First-principles data

monoclinic HfO2, vacancy–N complex (V_O–N_O), on the O site with 3 Hf neighbours at a mean 2.08 Å and the O site with 3 Hf neighbours at a mean 2.08 Å, net spin 0 μB at charge +3 and 1 μB at charge +2, in a metastable form at charge +2 / hybrid DFT (HSE06) (remark: one charge is never the lowest (negative U); the host also self-traps holes; such energies were too low in their lab check) / vertical PL energy, valence band hole captured by the defect at q = +2 2.50 eV / vertical valence-band-to-defect transition energy, initial charge +3 4.92 eV
splitting of surface-bound IrF into adsorbed iridium and fluorine atoms on Ir(100) / harmonic transition-state theory on rev-vdW-DF2 (remark: this method missed its lab check on barriers) / log10 kf(200 °C) in s⁻¹ -2.4 / log10 kf(300 °C) in s⁻¹ 0.2 / log10 kf(400 °C) in s⁻¹ 2.1 / log₁₀(k_−1/s⁻¹), reverse step, per site with θ = 1 for each reacting adsorbate, T = 300 °C 9.5
an adatom of Al on free-standing monolayer arsenene (buckled honeycomb) / rev-vdW-DF2 / charge state with the lowest formation energy at midgap EF 0.00 e
OH⁻-induced Si-H bond rupture in the Si(GeH3)3-H cluster of SiGe, with N(CH3)4⁺, in water, 3 further explicit waters, etchant at 1 mol/L, its parts already together, associative path / ωB97M-V/SMD//B3LYP-D4 (remark: this method missed its lab check) / gas-phase electronic contribution to ΔG‡ at 25 °C 33.1 kJ/mol / continuum solvation contribution to ΔG‡ at 25 °C -1.9 kJ/mol / ZPE part of the Gibbs barrier (25 °C) -6.0 kJ/mol / thermal enthalpy part of the Gibbs energy barrier at 25 °C 2.0 kJ/mol / entropic barrier −TΔS‡ at 25 °C 54.1 kJ/mol
a-InGaZnO4 model prepared by cooling at 270 K/ps, In atom (neighbours O at 2.05, 2.06, 2.10, 2.21 and 2.22 Å; nearest metal Ga at 3.30 Å; 6.01 Å from the defect) at an O vacancy holding one H (charge 0; as H on metal; the missing O was bonded to 2 In and 1 Ga; nearest metals In at 2.0 Å, In at 2.1 Å, Ga at 2.2 Å, Ga at 3.4 Å and In at 3.5 Å) / HSE06 on r2SCAN geometries (remark: a learned potential made the glass; the structure isn't a minimum in HSE06; this form is never the stable one in HSE06) / local s spin magnetization inside the PAW sphere 0.001 electrons / np↑ − np↓ within the atomic PAW sphere 0.002 electrons / d contribution to the atomic spin moment inside the PAW sphere 0.001 electrons
Si(100)-2×1 with the dangling bond of every dimer atom saturated by one F, etch step (*Si)2(*SiF)SiF → the surface without it + SiF2(g) (SiF2 leaving, with its neighbour's F; biaxially strained by -2%), 1.14 nm² cell / rev-vdW-DF2//r2SCAN+rVV10 (remark: r2SCAN+rVV10 missed its lab check on desorption; for the first to leave a perfect terrace) / ΔEr (final state: separated products) 3.74 eV
hydrogen at the [1-10] tilt Σ3 (111) symmetric coincidence-site-lattice grain boundary in BCC Ta, one solute atom per 0.76 nm² / DFT (r2SCAN) (remark: only its sign was checked against measurements; the host has moments that may be an artifact) / Rice-Wang change in work of separation per solute atom, solute at its most stable site on either fracture surface (negative if embrittling) -0.43 eV / Δ(2γ_int), solute at its most stable site on either fracture surface -0.09 J/m2
densified a-SiO2 with one extra Co atom, charge 0, mean over cells' lowest sites / PBEsol on r2SCAN geometries (remark: not checked against measurements; the glass is a bond-switching model) / solution energy with bulk cobalt as the reference state 4.04 eV / solution energy relative to a free Co atom -1.78 eV
a-In–Ga–Zn–O with cation ratio In:Ga:Zn = 2:3:1, Ga atom (bonded to 4 O; 3.38 Å from the defect) at interstitial H (charge +1; as a hydroxyl; nearest metals Ga at 2.5 Å, In at 2.6 Å, Ga at 2.7 Å, In at 2.9 Å and Ga at 2.9 Å) / HSE06 on r2SCAN geometries (remark: such values missed their lab check; a learned potential made the glass; the sign means little, as η is near 1) / ⁷¹Ga NMR quadrupolar coupling parameter C_Q 13.0 MHz
Mo3Si [Pm-3n], unsupported (100) film with a thickness of 0.92 nm, made, 7 atomic layers, both faces Mo/Si-terminated, 300 K, current along the less conductive in-plane <100> axis / PBEsol on rescaled r2SCAN geometries (remark: not checked against measurements) / ballistic conductance per unit width at E − EF = -0.2 eV 6.88 G₀/nm / ballistic conductance per unit width at E − EF = -0.1 eV 8.03 G₀/nm / ballistic conductance per unit width at E − EF = +0.1 eV 8.71 G₀/nm / ballistic conductance per unit width at E − EF = +0.2 eV 8.41 G₀/nm
Cu_3 cluster on the clean IrO2(110) surface, unreacted with the surface / r2SCAN+rVV10 (remark: this method missed its lab check; may include a change of the surface itself; the thin slab distorts) / energy change on going from the flat-lying to the heaped or upright form 0.81 eV
gas-phase dissociative electron attachment e⁻ + BMe2(acac) → BMe(acac)⁻ + CH3, acac: acetylacetonato / ωB97M-V//ωB97X-D3(BJ) (remark: not checked against measurements) / thermodynamic threshold (T = 0 K) 2.38 eV
α-cristobalite SiO2(101) with 4.9 single silanols per nm², band of the torsion of OH bonded to Mo (mixed with the motion of the slab's own bonds; one mode per cell) at the reacting site after the step O-MoCl4* + H2O → O-MoCl3(OH)* + HCl (earlier: MoCl5 binds at O-H and loses Cl as HCl), 1.6 nm² cell / r2SCAN+rVV10 (remark: such values missed their lab check in r2SCAN+rVV10; the product may have lower forms; less sure, as it couples to atoms that were held) / harmonic frequency 782 cm-1 / harmonic frequency with H replaced by D 569 cm-1
Ni2Al3 [P-3m1], Cl interstitial defect (Cl_i), most stable site, Cl next to 4 Al, host Ni displaced off the lattice sites / DFT (r2SCAN) / shortest chlorine-aluminum distance 2.15 angstrom / off-center displacement of Cl from the vacancy at the nearest ideal Ni site 0.85 angstrom
rutile SnO2, substitutional Pt on the Sn site (Pt_Sn), net spin 1 μB at charge +1 and 0 μB at charge 0 / r2SCAN + one-dimensional multiphonon theory with HSE06 coupling (remark: such values missed their lab check badly, and real capture can be far faster) / direct MPE hole capture cross section at 300 K (initial charge 0) 5.2e-15 cm²
Mo/o-ZrO2/Mo stack in short circuit ((001)-oriented Pca2_1 film, (110)-oriented metal), 8 cation planes thick, bcc Mo strained to fit the film, abrupt single-domain model, polarization counted from cubic fluorite, with 1/2 O removed and 1/2 N added for each outermost cation at its top interface, polarized away from the top interface / RPBE on r2SCAN+rVV10 geometries (remark: not checked against measurements) / change in electron barrier height at the top interface relative to the stoichiometric interface -0.12 eV